DFT results

r²SCAN predicts that Rh4Ni (space group Immm) has an a of 2.670 Å, a b lattice parameter of 3.719 Å, a c lattice constant of 13.23 Å, a D_calc of 11.89 g/cm^3 and a mean nearest-neighbour (NN) spacing of 2.593 Å. r²SCAN gives PbHgSnS3 (space group P3m1) an atomic volume of 24.0 Å³ per atom. r²SCAN predicts that W2RhC (space group P6_3/mmc) has a formation enthalpy of 0.02 eV per atom. PBEsol gives WCu5 (space group R32) (remark: doubtful: the cells may be in different spin or electronic states, so their differences needn't come from the stated change) a ρλ figure of merit for c-axis transport of 11.78 10⁻¹⁶ Ω m². evGW0@r2SCAN gives Mg3VO4 (space group P2/c) (-1.2% biaxial strain in the (100) plane) a calculated VBM–CBM gap of 3.52 eV. HSE06 predicts that CaBiO2I (space group Cmcm) has a formation enthalpy of -1.87 eV per atom. PBEsol predicts that HfTa2Mo3C6 (space group P4/mmm) (remark: without LO-TO splitting) has a highest optical phonon frequency at Γ of 682 cm^-1. MACE-MPA-0 (machine-learned potential) gives CdTiN2 (space group R-3m) (remark: without LO-TO splitting) a highest optical phonon frequency at Γ of 597 cm^-1.